Q: What does DFT (r2SCAN) give for Hf2VFeAl2 [Amm2]?
A: The volume per atom is 16.3 A^3/atom.